Relaxed structures from a DFT study of Ba on Hf's site next to Ti on Hf's site in HfO2 (P21/c)

They can include metastable forms and reference structures, such as a clean host or a free molecule. Learned potentials proposed many of the starting structures, and made any amorphous part.

A periodic cell (BaHf46O96Ti, charge -2), relaxed in HSE06:
144
Lattice="-4.2463 10.3485 -5.2284 4.2463 10.3485 5.2284 11.134 -5.1742 -5.2284" pbc="T T T"
Hf 7.776 7.549 -8.919
O 6.393 6.253 -8.018
O 6.785 9.15 -7.839
O 6.713 3.83 -7.687
O 2.858 6.485 -7.205
O 8.541 1.707 -7.045
O 8.561 6.886 -7.035
Hf 0.024 7.932 -6.794
Hf 5.136 2.767 -6.743
Ba 4.849 7.751 -6.624
Hf 7.36 0.209 -6.321
Hf 7.419 5.359 -6.304
Hf 7.276 10.513 -6.319
Hf 2.192 10.609 -6.292
Ti 2.299 5.216 -6.158
O 9.096 -0.837 -6.102
O 3.914 4.265 -5.979
O 9.099 4.268 -6.015
O -1.187 9.45 -6.013
O 9.048 9.476 -6.024
O 3.943 9.83 -5.995
O 10.905 -3.854 -5.37
O 5.76 1.289 -5.352
O 0.697 6.431 -5.386
O 10.934 6.511 -5.354
O 10.9 1.32 -5.349
O 0.606 11.701 -5.328
O 5.779 11.737 -5.317
O 10.899 11.682 -5.337
O 6.243 3.759 -5.109
O 5.981 6.273 -5.108
O 1.136 8.995 -5.131
O 6.333 9.115 -4.953
O 3.032 6.063 -4.499
O 8.087 0.892 -4.439
O 8.259 6.135 -4.444
O -2.148 11.22 -4.439
O 8.116 11.291 -4.445
O 2.877 11.244 -4.32
Hf -0.447 10.127 -4.155
Hf 9.79 10.152 -4.157
Hf 9.822 15.287 -4.151
Hf 9.778 -0.283 -4.129
Hf 4.729 4.93 -4.093
Hf 9.846 4.958 -4.134
Hf 4.66 10.194 -4.128
Hf 12 2.336 -3.693
Hf 6.918 2.356 -3.697
Hf 1.788 7.526 -3.744
Hf 6.929 7.545 -3.683
Hf 12.041 7.552 -3.714
Hf 12.034 12.723 -3.686
Hf 1.749 12.753 -3.67
Hf 6.915 12.752 -3.703
O 8.475 -1.699 -3.649
O 3.514 8.606 -3.475
O 3.467 3.466 -3.388
O 8.617 3.489 -3.411
O -1.632 8.639 -3.403
O 8.633 8.67 -3.393
O -1.601 13.79 -3.422
O 3.484 13.833 -3.397
O 8.626 13.833 -3.379
O 4.984 17.003 -3.042
O 0.206 6.432 -2.755
O 5.309 1.276 -2.74
O 10.393 1.269 -2.716
O 5.31 6.445 -2.676
O 10.495 6.432 -2.745
O 0.202 11.602 -2.719
O 10.46 11.588 -2.721
O 5.332 11.665 -2.72
O 5.817 -1.237 -2.509
O 0.687 3.923 -2.515
O 5.793 3.932 -2.492
O 10.941 3.908 -2.491
O 0.699 9.083 -2.519
O 10.959 9.09 -2.509
O 0.678 14.29 -2.485
O 5.774 9.108 -2.446
O 5.786 14.386 -2.433
O 2.512 6.869 -1.855
O 2.516 1.696 -1.816
O 12.752 1.671 -1.833
O 7.574 1.828 -1.775
O 7.652 6.884 -1.816
O 12.791 6.885 -1.827
O 2.5 12.11 -1.767
O 7.645 12.056 -1.824
O 2.485 17.259 -1.799
Hf 9.363 7.997 -1.551
Hf -0.878 2.798 -1.539
Hf 4.22 2.802 -1.524
Hf 9.346 2.823 -1.511
Hf -0.861 7.959 -1.534
Hf 4.225 7.976 -1.532
Hf -0.893 13.158 -1.518
Hf 4.244 13.187 -1.52
Hf 1.349 0.195 -1.076
Hf 1.323 5.379 -1.092
Hf 6.433 5.407 -1.076
Hf 11.612 5.384 -1.105
Hf 1.342 10.571 -1.102
Hf 6.444 10.574 -1.084
Hf 1.333 15.752 -1.081
O 3.039 4.297 -0.798
O 8.167 4.34 -0.801
O 13.304 4.267 -0.809
O 3.052 9.484 -0.822
O 8.133 9.454 -0.789
O 3.048 14.669 -0.799
O 10.045 6.493 -0.204
O 4.836 6.525 -0.108
O 4.872 11.677 -0.114
O 0.241 3.818 0.068
O 5.351 3.856 0.115
O 10.484 3.877 0.135
O 0.271 9.002 0.105
O 5.345 9.026 0.136
O 10.427 9.016 0.064
O 0.236 14.202 0.116
O 5.369 14.165 0.129
O 0.245 19.355 0.126
O 2.068 6.042 0.786
O 7.109 6.041 0.788
O 12.355 6.046 0.772
O 2.07 11.199 0.809
O 7.211 11.262 0.775
O 2.083 16.396 0.808
Hf 3.784 4.966 1.089
Hf 8.88 5 1.093
Hf 3.778 10.123 1.093
Hf 8.9 10.138 1.089
Hf 3.805 15.312 1.068
Hf 11.047 7.506 1.414
Hf 6.001 7.57 1.545
Hf 6.013 12.707 1.534
O 2.592 8.612 1.803
O 2.639 13.787 1.779
O 7.637 8.751 1.856
O 4.429 6.431 2.506
O 4.455 11.593 2.491
O 4.882 9.088 2.746
Hf 3.325 7.947 3.692

A periodic cell (BaHf46O96Ti, charge -3, net moment 1 μB), relaxed in HSE06:
144
Lattice="-4.2463 10.3485 -5.2284 4.2463 10.3485 5.2284 11.134 -5.1742 -5.2284" pbc="T T T"
Hf 7.688 7.499 -9.006
O 5.83 6.625 -8.268
O 6.648 3.96 -7.758
O 6.667 9.14 -7.751
O 7.946 6.688 -7.161
O 8.52 1.707 -7.051
O 3.35 6.919 -7.018
Hf 5.131 2.851 -6.765
Hf -0.036 7.949 -6.764
Hf 5.163 7.92 -6.789
Hf 7.322 0.226 -6.316
Hf 2.212 5.403 -6.306
Hf 2.234 10.542 -6.305
Hf 7.317 10.607 -6.294
Ti 7.396 5.269 -6.152
O 9.013 -0.895 -6.019
O 3.925 4.325 -6.031
O 9.13 4.271 -5.987
O 3.944 9.449 -6.016
O -1.185 9.454 -6.048
O 9.067 9.823 -5.997
O 10.927 -3.856 -5.422
O 0.655 11.668 -5.371
O 5.749 1.329 -5.347
O 10.883 1.296 -5.346
O 0.639 6.509 -5.339
O 5.722 6.49 -5.319
O 5.727 11.701 -5.33
O 10.902 11.74 -5.312
O 6.239 3.813 -5.1
O 11.121 6.276 -5.092
O 1.13 9.002 -5.105
O 6.276 9.013 -5.129
O 8.081 0.908 -4.45
O 2.939 6.023 -4.403
O 8.151 6.069 -4.418
O -2.148 11.202 -4.437
O 2.98 11.212 -4.437
O 8.005 11.25 -4.324
Hf 4.688 4.973 -4.161
Hf 4.683 10.119 -4.157
Hf 9.778 -0.21 -4.137
Hf 9.84 4.931 -4.116
Hf -0.43 10.104 -4.149
Hf 9.783 10.187 -4.129
Hf 9.76 15.331 -4.14
Hf 6.887 2.364 -3.703
Hf 12.046 2.359 -3.697
Hf 1.778 7.542 -3.682
Hf 6.91 7.523 -3.738
Hf 12.058 7.544 -3.671
Hf 1.774 12.719 -3.692
Hf 6.866 12.748 -3.673
Hf 12.023 12.767 -3.695
O -1.766 13.823 -3.658
O 8.636 8.619 -3.46
O 8.511 -1.605 -3.382
O 3.521 3.431 -3.449
O 8.595 3.452 -3.396
O -1.616 8.636 -3.4
O 3.5 8.626 -3.407
O 3.532 13.778 -3.43
O 8.571 13.843 -3.401
O 0.4 11.417 -2.795
O 5.334 1.247 -2.739
O 10.433 1.288 -2.74
O 0.22 6.396 -2.723
O 5.327 6.425 -2.724
O 10.44 6.451 -2.665
O 5.322 11.599 -2.717
O 10.448 11.641 -2.718
O 5.303 16.778 -2.722
O 0.795 14.333 -2.616
O 5.762 -1.257 -2.483
O 0.711 3.906 -2.5
O 5.816 3.924 -2.514
O 10.917 3.934 -2.497
O 0.71 9.001 -2.464
O 5.819 9.09 -2.515
O 5.798 14.291 -2.483
O 10.909 9.099 -2.443
O 2.536 1.718 -1.815
O 7.637 1.7 -1.812
O 12.705 1.828 -1.774
O 2.53 6.891 -1.804
O 7.619 6.897 -1.82
O 12.785 6.88 -1.808
O 2.549 12.067 -1.8
O 7.624 12.111 -1.769
O 2.497 17.205 -1.824
Hf -0.885 2.822 -1.537
Hf 4.25 2.8 -1.54
Hf 9.346 2.803 -1.531
Hf -0.877 7.958 -1.506
Hf 4.268 7.957 -1.531
Hf 9.351 7.975 -1.53
Hf 4.232 13.156 -1.516
Ba -1.118 12.925 -1.402
Hf 1.356 0.21 -1.098
Hf 1.348 5.382 -1.087
Hf 6.448 5.383 -1.088
Hf 11.553 5.405 -1.079
Hf 1.412 10.522 -1.066
Hf 6.471 10.573 -1.101
Hf 1.274 15.693 -1.08
O 3.096 4.347 -0.879
O 8.166 4.305 -0.806
O 13.289 4.334 -0.809
O 3.108 9.456 -0.794
O 8.183 9.496 -0.821
O 3.045 14.654 -0.801
O 4.89 6.497 -0.106
O 9.952 6.521 -0.105
O 4.929 11.686 -0.123
O 0.171 3.849 0.07
O 5.369 3.816 0.067
O 10.47 3.853 0.11
O 0.298 8.935 0.121
O 5.404 8.999 0.105
O 10.469 9.021 0.136
O 5.359 14.198 0.119
O 0.239 19.398 0.1
O 0.333 14.294 0.284
O 7.187 6.028 0.801
O 12.22 6.029 0.787
O 2.08 6.063 0.794
O 7.192 11.194 0.818
O 2.26 11.307 0.791
O 2.106 16.452 0.789
Hf 3.775 4.893 1.099
Hf 8.91 4.965 1.088
Hf 3.846 10.134 1.095
Hf 8.907 10.126 1.091
Hf 3.778 15.327 1.076
Hf 5.994 7.512 1.539
Hf 11.132 7.565 1.546
Hf 6.035 12.73 1.521
O 7.726 8.605 1.796
O 2.624 8.657 1.813
O 2.635 13.837 1.84
O 4.388 6.443 2.519
O 4.491 11.602 2.49
O 4.946 9.085 2.729
Hf 3.343 7.997 3.712

A periodic cell (BaHf46O96Ti, charge -2), relaxed in DD-r2SCAN (22% exact exchange):
144
Lattice="-4.2408 10.328 -5.2028 4.2408 10.328 5.2028 11.0645 -5.164 -5.2028" pbc="T T T"
Hf 7.709 7.535 -8.872
O 6.331 6.24 -7.971
O 6.733 9.133 -7.8
O 6.664 3.825 -7.656
O 2.801 6.486 -7.161
O 8.465 1.724 -6.991
O 8.484 6.891 -6.982
Hf 0.007 7.912 -6.758
Hf 5.095 2.759 -6.71
Ba 4.786 7.736 -6.579
Hf 7.306 0.204 -6.29
Hf 7.361 5.345 -6.274
Hf 7.221 10.489 -6.286
Hf 2.164 10.583 -6.265
O 9.052 -0.813 -6.092
Ti 2.265 5.198 -6.129
O 3.895 4.279 -5.969
O 9.056 4.281 -6.007
O -1.181 9.452 -6.002
O 9.001 9.476 -6.011
O 3.934 9.85 -5.992
O 0.668 6.418 -5.353
O 10.832 -3.845 -5.337
O 5.712 1.291 -5.32
O 10.824 1.317 -5.315
O 10.859 6.498 -5.324
O 0.586 11.678 -5.298
O 5.733 11.719 -5.281
O 10.827 11.661 -5.306
O 6.209 3.753 -5.089
O 5.934 6.264 -5.081
O 1.126 8.972 -5.114
O 6.295 9.096 -4.932
O 2.991 6.031 -4.463
O 8.02 0.866 -4.397
O 8.193 6.1 -4.401
O -2.162 11.177 -4.399
O 8.054 11.252 -4.403
O 2.832 11.187 -4.275
Hf 9.723 -0.28 -4.107
Hf 4.695 4.922 -4.073
Hf 9.791 4.949 -4.115
Hf -0.454 10.109 -4.134
Hf 9.733 10.134 -4.136
Hf 4.628 10.178 -4.107
Hf 9.764 15.261 -4.13
O 8.445 -1.723 -3.657
Hf 11.931 2.333 -3.675
Hf 6.873 2.355 -3.678
Hf 1.767 7.512 -3.725
Hf 6.884 7.533 -3.665
Hf 11.972 7.539 -3.698
Hf 1.73 12.726 -3.656
Hf 6.868 12.732 -3.683
Hf 11.965 12.699 -3.67
O 3.505 8.566 -3.484
O 3.455 3.438 -3.39
O 8.581 3.458 -3.413
O -1.616 8.597 -3.407
O 8.596 8.632 -3.394
O -1.591 13.743 -3.422
O 3.475 13.777 -3.403
O 8.588 13.787 -3.379
O 4.94 16.961 -3.023
O 5.27 1.268 -2.721
O 10.329 1.263 -2.696
O 0.193 6.414 -2.735
O 5.27 6.427 -2.659
O 10.431 6.417 -2.728
O 0.188 11.575 -2.702
O 5.292 11.635 -2.7
O 10.396 11.562 -2.702
O 5.795 -1.238 -2.503
O 0.683 3.915 -2.506
O 5.764 3.925 -2.486
O 10.888 3.9 -2.485
O 0.696 9.065 -2.513
O 10.906 9.074 -2.503
O 0.675 14.261 -2.481
O 5.746 9.089 -2.439
O 5.758 14.355 -2.428
O 2.486 1.711 -1.789
O 12.674 1.686 -1.807
O 2.482 6.875 -1.83
O 7.595 6.892 -1.787
O 12.709 6.892 -1.801
O 7.588 12.054 -1.796
O 2.454 17.244 -1.77
O 7.512 1.852 -1.744
O 2.468 12.106 -1.74
Hf -0.878 2.789 -1.529
Hf 4.198 2.792 -1.516
Hf 9.297 2.812 -1.503
Hf -0.86 7.938 -1.525
Hf 4.203 7.956 -1.525
Hf 9.316 7.976 -1.546
Hf -0.891 13.128 -1.511
Hf 4.218 13.154 -1.512
Hf 1.339 0.191 -1.07
Hf 1.313 5.364 -1.086
Hf 6.397 5.392 -1.072
Hf 11.551 5.369 -1.101
Hf 1.33 10.544 -1.098
Hf 6.409 10.549 -1.079
Hf 1.322 15.716 -1.077
O 3.037 4.307 -0.812
O 13.254 4.279 -0.825
O 8.14 4.353 -0.818
O 3.052 9.485 -0.839
O 8.107 9.455 -0.804
O 3.045 14.659 -0.815
O 9.989 6.479 -0.199
O 4.807 6.514 -0.103
O 4.841 11.655 -0.107
O 0.248 3.808 0.066
O 5.332 3.843 0.108
O 10.441 3.868 0.127
O 0.28 8.979 0.098
O 5.327 9.005 0.13
O 10.383 8.996 0.059
O 5.349 14.133 0.123
O 0.243 14.17 0.108
O 0.252 19.314 0.12
O 2.049 6.009 0.798
O 7.06 6.004 0.803
O 12.284 6.012 0.78
O 2.047 11.153 0.823
O 7.165 11.22 0.788
O 2.06 16.338 0.824
Hf 3.771 4.956 1.084
Hf 8.84 4.99 1.084
Hf 3.765 10.105 1.088
Hf 8.864 10.12 1.083
Hf 3.79 15.283 1.065
Hf 10.998 7.489 1.405
Hf 5.976 7.556 1.537
Hf 5.986 12.682 1.528
O 2.601 8.573 1.775
O 7.617 8.716 1.83
O 2.648 13.734 1.751
O 4.411 6.413 2.498
O 4.435 11.566 2.485
O 4.874 9.07 2.728
Hf 3.323 7.927 3.675

A periodic cell (BaHf46O96Ti, charge -3, net moment 1 μB), relaxed in DD-r2SCAN (22% exact exchange):
144
Lattice="-4.2408 10.328 -5.2028 4.2408 10.328 5.2028 11.0645 -5.164 -5.2028" pbc="T T T"
Hf 7.618 7.491 -8.959
O 5.764 6.596 -8.231
O 6.601 3.956 -7.724
O 6.614 9.133 -7.729
O 7.808 6.763 -7.064
O 8.439 1.737 -6.99
O 3.305 6.923 -6.967
Hf 5.132 7.896 -6.756
Hf 5.087 2.839 -6.732
Hf -0.052 7.931 -6.73
Hf 7.266 0.222 -6.287
Hf 2.184 5.388 -6.278
Hf 2.207 10.516 -6.276
Hf 7.265 10.58 -6.27
Ti 7.331 5.261 -6.131
O 8.97 -0.867 -6.016
O 3.902 4.332 -6.02
O 9.094 4.318 -6.001
O 3.927 9.447 -6.009
O -1.179 9.46 -6.035
O 9.031 9.833 -5.997
O 10.853 -3.848 -5.392
O 5.697 1.33 -5.316
O 10.809 1.299 -5.316
O 0.617 6.498 -5.308
O 5.659 6.478 -5.283
O 0.632 11.645 -5.338
O 5.682 11.678 -5.303
O 10.831 11.72 -5.28
O 6.201 3.806 -5.083
O 11.054 6.266 -5.063
O 1.118 8.981 -5.086
O 6.242 8.99 -5.114
O 8.009 0.883 -4.411
O 2.895 5.984 -4.361
O 8.078 6.03 -4.374
O -2.173 11.153 -4.376
O 2.943 11.169 -4.4
O 7.936 11.193 -4.285
Hf 9.719 -0.203 -4.12
Hf 9.779 4.927 -4.098
Hf 4.653 4.963 -4.137
Hf -0.436 10.087 -4.126
Hf 4.653 10.099 -4.139
Hf 9.726 10.168 -4.112
Hf 9.7 15.298 -4.128
Hf 6.839 2.362 -3.687
Hf 11.975 2.359 -3.68
Hf 1.759 7.528 -3.666
Hf 6.862 7.51 -3.721
Hf 11.989 7.532 -3.654
Hf 1.755 12.696 -3.673
Hf 6.822 12.72 -3.66
Hf 11.954 12.744 -3.677
O -1.75 13.768 -3.667
O 8.601 8.577 -3.469
O 8.476 -1.624 -3.389
O 3.51 3.397 -3.449
O 8.563 3.418 -3.41
O -1.598 8.591 -3.408
O 3.49 8.585 -3.411
O 3.52 13.732 -3.432
O 8.539 13.783 -3.41
O 0.389 11.392 -2.776
O 5.294 1.24 -2.719
O 10.369 1.286 -2.723
O 0.204 6.383 -2.704
O 5.289 6.406 -2.703
O 10.374 6.434 -2.65
O 5.283 11.572 -2.702
O 10.384 11.612 -2.701
O 5.266 16.74 -2.704
O 0.787 14.305 -2.604
O 5.736 -1.254 -2.478
O 0.708 3.902 -2.494
O 5.787 3.916 -2.507
O 10.863 3.929 -2.494
O 0.707 8.986 -2.46
O 5.792 9.071 -2.511
O 5.772 14.262 -2.48
O 10.855 9.082 -2.44
O 2.503 1.737 -1.781
O 7.581 1.718 -1.787
O 2.498 6.898 -1.776
O 7.562 6.907 -1.793
O 12.702 6.89 -1.778
O 2.52 12.062 -1.773
O 2.468 17.191 -1.796
O 12.62 1.85 -1.746
O 7.567 12.105 -1.744
Hf -0.881 2.812 -1.532
Hf 4.226 2.79 -1.529
Hf 9.3 2.793 -1.527
Hf -0.875 7.944 -1.501
Hf 4.245 7.935 -1.522
Hf 9.303 7.956 -1.524
Hf 4.212 13.126 -1.51
Ba -1.13 12.888 -1.39
Hf 1.345 0.206 -1.09
Hf 1.338 5.368 -1.082
Hf 6.413 5.368 -1.083
Hf 11.492 5.39 -1.077
Hf 1.402 10.498 -1.062
Hf 6.436 10.547 -1.099
Hf 1.264 15.656 -1.075
O 3.096 4.362 -0.894
O 8.142 4.318 -0.825
O 13.238 4.347 -0.831
O 3.11 9.458 -0.811
O 8.158 9.498 -0.838
O 3.044 14.645 -0.816
O 4.859 6.484 -0.098
O 9.898 6.511 -0.102
O 4.901 11.663 -0.119
O 0.177 3.838 0.065
O 5.352 3.806 0.063
O 10.426 3.839 0.101
O 0.302 8.917 0.113
O 5.389 8.975 0.098
O 10.426 9.001 0.128
O 5.342 14.165 0.111
O 0.245 19.354 0.093
O 0.339 14.261 0.273
O 2.057 6.027 0.81
O 7.143 5.995 0.814
O 12.144 5.987 0.8
O 7.145 11.148 0.833
O 2.243 11.261 0.809
O 2.085 16.396 0.808
Hf 3.763 4.886 1.095
Hf 8.875 4.957 1.081
Hf 3.838 10.114 1.089
Hf 8.87 10.108 1.086
Hf 3.768 15.299 1.071
Hf 5.971 7.499 1.531
Hf 11.084 7.55 1.538
Hf 6.01 12.706 1.512
O 2.636 8.614 1.783
O 7.71 8.567 1.77
O 2.645 13.786 1.81
O 4.37 6.427 2.512
O 4.473 11.577 2.483
O 4.938 9.069 2.712
Hf 3.34 7.974 3.692

A periodic cell (BaHf46O96Ti, charge -2), relaxed in r2SCAN:
144
Lattice="-4.2421 10.3633 -5.2226 4.2421 10.3633 5.2226 11.0983 -5.1817 -5.2226" pbc="T T T"
Hf 7.739 7.557 -8.909
O 6.355 6.262 -8.003
O 6.765 9.163 -7.827
O 6.696 3.839 -7.683
O 2.821 6.514 -7.193
O 8.498 1.731 -7.016
O 8.515 6.917 -7.005
Hf 0.021 7.941 -6.783
Hf 5.121 2.772 -6.733
Ba 4.809 7.765 -6.604
Hf 7.332 0.21 -6.316
Hf 7.389 5.367 -6.299
Hf 7.246 10.528 -6.312
Hf 2.177 10.623 -6.29
Ti 2.277 5.215 -6.154
O 9.08 -0.817 -6.117
O 3.917 4.292 -5.992
O 9.086 4.296 -6.032
O -1.175 9.484 -6.029
O 9.03 9.509 -6.036
O 3.95 9.883 -6.014
O 10.862 -3.857 -5.358
O 0.673 6.443 -5.373
O 5.729 1.295 -5.342
O 10.853 1.322 -5.337
O 10.889 6.522 -5.346
O 0.591 11.72 -5.32
O 10.856 11.702 -5.328
O 5.751 11.76 -5.304
O 6.238 3.764 -5.106
O 5.955 6.283 -5.102
O 1.141 9.002 -5.132
O 6.321 9.126 -4.95
O 3.009 6.054 -4.471
O 8.048 0.868 -4.413
O 8.222 6.12 -4.415
O -2.158 11.214 -4.413
O 8.081 11.289 -4.416
O 2.847 11.227 -4.29
Hf 9.764 10.165 -4.151
Hf 9.754 -0.286 -4.122
Hf 4.715 4.935 -4.086
Hf 9.821 4.961 -4.129
Hf -0.447 10.139 -4.149
Hf 4.646 10.209 -4.12
Hf 9.794 15.307 -4.144
O 8.469 -1.729 -3.672
Hf 11.962 2.336 -3.69
Hf 6.895 2.356 -3.693
Hf 1.775 7.534 -3.74
Hf 6.905 7.555 -3.68
Hf 12.003 7.56 -3.714
Hf 11.997 12.739 -3.685
Hf 1.736 12.766 -3.671
Hf 6.888 12.77 -3.699
O 3.516 8.597 -3.498
O 3.467 3.448 -3.406
O 8.606 3.469 -3.428
O -1.615 8.626 -3.423
O 8.622 8.66 -3.411
O -1.59 13.79 -3.438
O 3.483 13.826 -3.417
O 8.611 13.835 -3.394
O 4.954 17.014 -3.034
O 5.284 1.272 -2.733
O 10.353 1.266 -2.708
O 0.194 6.436 -2.747
O 10.457 6.437 -2.74
O 5.283 6.45 -2.671
O 0.188 11.614 -2.714
O 10.421 11.602 -2.714
O 5.304 11.675 -2.713
O 5.815 -1.242 -2.512
O 0.693 3.93 -2.514
O 5.785 3.94 -2.492
O 10.921 3.914 -2.492
O 0.705 9.098 -2.522
O 10.939 9.106 -2.511
O 0.684 14.311 -2.488
O 5.767 9.122 -2.447
O 5.777 14.401 -2.438
O 2.495 1.718 -1.792
O 12.706 1.692 -1.811
O 2.491 6.901 -1.833
O 7.616 6.917 -1.792
O 12.743 6.916 -1.805
O 7.609 12.097 -1.799
O 2.465 17.303 -1.775
O 7.535 1.858 -1.75
O 2.477 12.146 -1.745
Hf 9.341 8.01 -1.55
Hf -0.875 2.803 -1.534
Hf 4.212 2.807 -1.521
Hf 9.323 2.827 -1.507
Hf -0.856 7.97 -1.53
Hf 4.216 7.989 -1.529
Hf -0.889 13.178 -1.515
Hf 4.23 13.202 -1.516
Hf 1.342 0.196 -1.076
Hf 1.316 5.388 -1.092
Hf 6.412 5.416 -1.077
Hf 11.578 5.392 -1.108
Hf 1.333 10.585 -1.104
Hf 6.423 10.59 -1.085
Hf 1.326 15.775 -1.083
O 3.044 4.323 -0.818
O 13.284 4.294 -0.831
O 8.158 4.369 -0.823
O 3.057 9.518 -0.844
O 8.125 9.49 -0.811
O 3.051 14.71 -0.82
O 10.008 6.503 -0.203
O 4.813 6.538 -0.105
O 4.848 11.694 -0.11
O 0.252 3.821 0.068
O 5.347 3.857 0.11
O 10.468 3.881 0.13
O 0.285 9.008 0.1
O 5.342 9.036 0.132
O 10.41 9.028 0.06
O 0.247 14.218 0.11
O 5.36 14.178 0.127
O 0.256 19.38 0.123
O 2.053 6.028 0.805
O 7.075 6.024 0.807
O 12.313 6.033 0.786
O 2.052 11.192 0.828
O 7.181 11.256 0.794
O 2.064 16.393 0.83
Hf 3.779 4.969 1.089
Hf 8.859 5.002 1.091
Hf 3.773 10.135 1.094
Hf 8.884 10.15 1.089
Hf 3.798 15.331 1.071
Hf 11.019 7.512 1.406
Hf 5.984 7.577 1.541
Hf 5.995 12.72 1.532
O 2.603 8.602 1.78
O 7.632 8.742 1.831
O 2.649 13.782 1.756
O 4.413 6.434 2.506
O 4.437 11.605 2.493
O 4.884 9.102 2.74
Hf 3.326 7.959 3.69

A periodic cell (BaHf46O96Ti, charge -3, net moment 1 μB), relaxed in r2SCAN:
144
Lattice="-4.2421 10.3633 -5.2226 4.2421 10.3633 5.2226 11.0983 -5.1817 -5.2226" pbc="T T T"
Hf 7.648 7.513 -9
O 5.791 6.617 -8.263
O 6.637 3.967 -7.753
O 6.647 9.161 -7.756
O 7.841 6.777 -7.093
O 8.472 1.741 -7.016
O 3.327 6.946 -6.993
Hf 5.114 2.858 -6.755
Hf 5.157 7.925 -6.781
Hf -0.04 7.963 -6.754
Hf 7.291 0.229 -6.313
Hf 2.198 5.412 -6.303
Hf 2.221 10.557 -6.302
Hf 7.29 10.62 -6.295
Ti 7.357 5.285 -6.15
O -1.174 9.493 -6.06
O 8.998 -0.869 -6.042
O 3.918 4.348 -6.042
O 9.118 4.327 -6.023
O 3.944 9.478 -6.036
O 9.059 9.867 -6.019
O 10.883 -3.859 -5.415
O 0.639 11.686 -5.36
O 5.716 1.336 -5.338
O 10.838 1.302 -5.339
O 0.623 6.521 -5.33
O 5.678 6.5 -5.303
O 5.7 11.719 -5.325
O 10.861 11.76 -5.302
O 6.225 3.818 -5.097
O 11.084 6.284 -5.084
O 1.132 9.012 -5.103
O 6.268 9.02 -5.134
O 8.036 0.884 -4.425
O 2.91 6.007 -4.376
O 8.102 6.047 -4.384
O -2.169 11.193 -4.391
O 2.958 11.207 -4.414
O 7.964 11.233 -4.299
Hf 4.671 4.976 -4.15
Hf 4.672 10.129 -4.155
Hf 9.75 -0.208 -4.134
Hf 9.809 4.938 -4.111
Hf -0.429 10.115 -4.141
Hf 9.756 10.199 -4.125
Hf 9.73 15.346 -4.141
Hf 6.859 2.365 -3.702
Hf 12.007 2.361 -3.695
Hf 6.882 7.532 -3.736
Hf 1.768 7.551 -3.682
Hf 12.022 7.553 -3.67
Hf 1.763 12.735 -3.691
Hf 6.842 12.761 -3.675
Hf 11.985 12.784 -3.693
O -1.75 13.815 -3.681
O 3.52 3.41 -3.463
O 8.625 8.606 -3.486
O 8.5 -1.633 -3.407
O 8.587 3.428 -3.424
O -1.599 8.622 -3.422
O 3.503 8.615 -3.427
O 3.532 13.779 -3.448
O 8.561 13.835 -3.422
O 0.39 11.432 -2.788
O 5.307 1.243 -2.731
O 10.394 1.289 -2.736
O 0.206 6.405 -2.716
O 5.3 6.429 -2.714
O 10.397 6.457 -2.663
O 5.296 11.612 -2.715
O 10.409 11.652 -2.713
O 5.278 16.798 -2.716
O 0.797 14.353 -2.612
O 5.757 -1.257 -2.485
O 0.717 3.916 -2.501
O 5.808 3.931 -2.513
O 10.896 3.944 -2.502
O 0.715 9.018 -2.467
O 5.813 9.104 -2.519
O 5.792 14.313 -2.487
O 10.888 9.114 -2.447
O 2.514 1.742 -1.785
O 7.603 1.725 -1.791
O 12.654 1.856 -1.752
O 2.51 6.922 -1.781
O 7.583 6.931 -1.797
O 12.735 6.914 -1.784
O 2.528 12.105 -1.777
O 2.477 17.251 -1.8
O 7.591 12.147 -1.75
Hf -0.88 2.828 -1.538
Hf 4.24 2.804 -1.533
Hf 9.326 2.807 -1.531
Hf -0.873 7.974 -1.504
Hf 4.261 7.968 -1.527
Hf 9.328 7.988 -1.528
Hf 4.225 13.176 -1.514
Ba -1.128 12.936 -1.396
Hf 1.348 0.211 -1.097
Hf 1.342 5.393 -1.089
Hf 6.428 5.392 -1.089
Hf 11.519 5.414 -1.083
Hf 1.407 10.537 -1.068
Hf 6.452 10.59 -1.105
Hf 1.266 15.714 -1.081
O 3.101 4.375 -0.898
O 8.16 4.333 -0.831
O 13.268 4.363 -0.836
O 3.117 9.49 -0.816
O 8.176 9.531 -0.843
O 3.051 14.696 -0.822
O 4.866 6.506 -0.1
O 9.917 6.535 -0.104
O 4.908 11.704 -0.122
O 5.367 3.819 0.066
O 0.181 3.851 0.068
O 10.454 3.852 0.102
O 0.306 8.945 0.115
O 5.405 9.005 0.1
O 10.453 9.031 0.13
O 5.357 14.213 0.114
O 0.249 19.421 0.095
O 0.343 14.307 0.275
O 2.062 6.047 0.814
O 7.16 6.015 0.819
O 12.172 6.009 0.803
O 7.162 11.188 0.837
O 2.248 11.299 0.815
O 2.09 16.451 0.814
Hf 3.772 4.898 1.099
Hf 8.896 4.97 1.087
Hf 3.846 10.144 1.094
Hf 8.89 10.138 1.091
Hf 3.776 15.348 1.076
Hf 5.981 7.52 1.536
Hf 11.104 7.571 1.541
Hf 6.02 12.745 1.517
O 2.637 8.644 1.787
O 7.723 8.597 1.774
O 2.648 13.831 1.813
O 4.372 6.447 2.52
O 4.476 11.616 2.491
O 4.949 9.101 2.724
Hf 3.343 8.007 3.707
